Simulation summary

vdW-DF2 gives CaGeI4 in C2/m a volume of 42 Å³/atom.
PET-OMAD-S (machine-learned potential) predicts that Hf3InN in Pmmm has a shear modulus (Hill average) of 49.97 GPa, a Young's modulus (Hill average) of 132.5 GPa, a Poisson's ratio (Hill average) of 0.326, a longitudinal speed of sound in a polycrystal of 3.928 km/s, a transverse speed of sound in a polycrystal of 1.997 km/s and an elastic Debye temperature of 256.1 K.
LDA (VWN) gives δ-Pd2Al3 in P-3m1 (biaxially strained by -1% in the (11-20) plane) a density of states within about 0.2 eV of the Fermi level of 0.234 states/eV per atom.
PET-MAD-S 1.6 (machine-learned potential) predicts that Ti2TaIr in P4_2/mmc has a bulk modulus of 170 GPa.
HSE06+D3(BJ) predicts that arsenic sulfoiodide in C2/m (in the unit cell of SbSI) (remark: without LO-TO splitting) has a highest zone-center phonon frequency of 400 cm-1.
SCAN predicts that HfFeIrIn in F-43m has a formation energy of -0.5 eV/atom.
PET-OMat-S (machine-learned potential) predicts that MgBe2ZnS4 in P-42m has an elastic constant C44 of 44.95 GPa, a highest zone-centre vibration of the computed cell of 546.1 cm⁻¹, a Poisson's ratio (Hill average) of 0.285, a longitudinal speed of sound in a polycrystal of 6.722 km/s, a transverse speed of sound in a polycrystal of 3.683 km/s and an elastic Debye temperature of 467.9 K.
DFT (r2SCAN) predicts that Sr2Ag3In in Cm (P = 3 GPa) has a lattice constant a of 10.86 Å, a lattice constant b of 4.855 Å, a lattice constant c of 7.621 Å, a density of 6.784 g/cm³, a mean distance to the nearest neighbour of 2.942 Å and a shortest distance from Ag to its first shell of neighbours of 2.791 Å.
PET-MAD-S 1.6+D3(BJ) (machine-learned potential) gives Cd3ZnTe4 in R3m a lowest optical phonon at the zone centre (negative if imaginary) of 22.53 cm⁻¹, a mean lattice thermal conductivity at 300 K of 3.729 W/(m K), a lattice thermal conductivity across the c axis at 300 K of 4.070 W/(m K), a lattice thermal conductivity along the c axis at 300 K of 3.047 W/(m K) and a mean lattice thermal conductivity at 300 K with a single isotope of each element of 3.788 W/(m K).
PET-OMAD-S (machine-learned potential) gives Nb4VCrC2N4 in Cm (biaxially strained by +3% in the (100) plane) a lowest optical phonon at the zone centre (negative if imaginary) of 126.3 cm⁻¹.
DFT (PBEsol) gives Hg2SeTe in P3m1 a formation energy of -0.2 eV/atom.
MACE-MPA-0+D3(BJ) (machine-learned potential) gives InAlGa2S6 in Cm a bulk modulus of 72 GPa.
r2SCAN+rVV10 gives IrRh in Pmmn a volume of 14 Å³/atom.
MACE-MPA-0 (machine-learned potential) gives AuCuS in Cmcm a shear modulus (Hill average) of 18.46 GPa, a Young's modulus (Hill average) of 49.65 GPa, a Poisson's ratio (Hill average) of 0.345, a longitudinal speed of sound in a polycrystal of 3.042 km/s, a transverse speed of sound in a polycrystal of 1.480 km/s and an elastic Debye temperature of 184.8 K.
DFT (PBEsol) predicts that LaCr2Si2C in P4/mmm (-0.5% uniaxial deformation along [001]) has a calculated band gap of 0.0 eV.
DFT (PBEsol) predicts that NbPtMo2Se8 in Pmm2 has a density of states within about 0.4 eV of the Fermi level of 0.546 states/eV per atom.
MACE-MPA-0 (machine-learned potential) gives MgTaCo2 in P4/mmm an elastic constant C44 of 63.88 GPa, a Poisson's ratio (Hill average) of 0.269, a longitudinal speed of sound in a polycrystal of 4.747 km/s, a transverse speed of sound in a polycrystal of 2.671 km/s and an elastic Debye temperature of 365.1 K.
r2SCAN+D3(BJ) predicts that Sb2S2Se in R-3m (P = 4.5 GPa) has a lowest optical phonon at the zone centre (negative if imaginary) of 63.10 cm⁻¹.
hybrid DFT (HSE06) gives ZrRuPdSi2 in I-4m2 a calculated band gap of 0.0 eV.
DFT (r2SCAN) gives WRuIr2 in Amm2 a volume of 14 Å³/atom.
WC predicts that Sr2SbAsH2 in Pm (remark: doubtful: it includes the strain energy of another functional's geometry) has an energy of mixing from SrAsH and SrSbH in the P21/m structure of 18.70 meV/atom.
PET-OMAD-S (machine-learned potential) predicts that Sr2IrGe in Amm2 has a volume of 27 Å³/atom.
hybrid DFT (HSE06) predicts that In6GaAs7 in R3m has a calculated band gap of 0.3 eV.
Stillinger-Weber (force field) predicts that Cd4Zn2Se2Te3S in P1 (biaxially strained by -1% in the (100) plane) has a lowest optical phonon at the zone centre (negative if imaginary) of 65.48 cm⁻¹.